Computed values

## Mg21Ta10N30 in P1
r²SCAN results
volume: 10.6 Å³/atom

## Mg<sub>2</sub>Ir<sub>3</sub>Si in No. 194
r²SCAN results
volume: 15.3 Å³/atom